Computed values

The (110) surface of ScRhTe (space group F-43m) was studied in r²SCAN, where its surface energy equals 1.1 J/m².
tetragonal Fe-Co-Sn compound FeCoSn4 (space group I422, no. 97) was studied in r²SCAN, where its formation energy equals 0.1 eV per atom.
Within r²SCAN, melilite-type strontium zinc silicate is found to have a net magnetic moment of 0.0 μB per atom.
orthorhombic barium bismuth oxide Ba3Bi2O (space group Pbam, no. 55) (no spin) was studied in r²SCAN, where its formation energy equals -1.7 eV per atom.
the (101) orthorhombic zirconium rhodium germanide ZrRhGe surface (space group Pnma, no. 62) was studied in r²SCAN, where its work function equals 3.7 eV.
orthorhombic Mn-Fe-Sn compound MnFe2Sn3 (space group Cmmm, no. 65) was studied in r²SCAN, where its shear modulus equals 53 GPa and its Young's modulus equals 126 GPa.
monoclinic scandium tantalum carbide ScTa5C5 (space group C2/m, no. 12) was studied in r²SCAN, where its net magnetic moment equals 0.0 μB per atom.
Within r²SCAN+rVV10, CoIn24Si11S36 (space group P1) is found to have a density of 3.96 g/cm³, an energy above competing phases of 119 meV/atom and a cohesive energy of 3.78 eV/atom.
tetragonal scandium magnesium germanide Sc2MgGe2 (space group P4/mbm, no. 127) was studied in r²SCAN, where its mean energy of a set of vacancies equals 1.77 eV.
Within HSE06, La3Sc5O12 (space group Ia-3d) is found to have a computed least direct gap of 5.23 eV, a density of 4.88 g/cm³ and an energy above competing phases of 70 meV/atom.
the (100) orthorhombic cobalt nickel silicide CoNiSi surface (space group Pnma, no. 62) was studied in r²SCAN, where its work function equals 4.4 eV.
Ca2PtO4 (space group P-62m) was studied in HSE06, where its volume equals 12 Å³ per atom.
Within r²SCAN+rVV10, rhombohedral Al31RhSb8As24 (space group R3m, no. 160) is found to have a density of 3.98 g/cm³, an energy above competing phases of 85 meV/atom and a cohesive energy of 3.85 eV/atom.
Within the study of adsorption in HSE06 (starting from r²SCAN's structures), a (010)-oriented surface of triclinic lithium pyrophosphate (Li4P2O7) (space group P-1, no. 2) is found to have an adsorption energy of H2O by HSE06 of -0.59 eV, an adsorption energy of NH3 by HSE06 of -0.58 eV and an adsorption energy of H2O less that of NH3 by HSE06 of -0.01 eV.
orthorhombic barium antimonide Ba11Sb10 (space group Immm, no. 71) was studied in r²SCAN+rVV10, where its net magnetic moment equals 0.0 μB per atom.
Within HSE06, triclinic HfBa8Ge7O24 (space group P1, no. 1) (no spin) is found to have a computed band gap of 5.4 eV.